Compound	System	Method	Remark	Stable charge with the Fermi level at the VBM of bixbyite In2O3 [e]	Stable charge with the Fermi level at the CBM of bixbyite In2O3 [e]
near-interface C_O after H addition in a stack of amorphous Al2O3 on (001)-oriented bixbyite In2O3	6.2 Å into the bixbyite In2O3 from interface 1	TASK	one site in one model; shallow levels aren't counted; the passivant doesn't stay bonded at the defect; includes a wider rearrangement of the stack; its depth differs with its charge	7	-1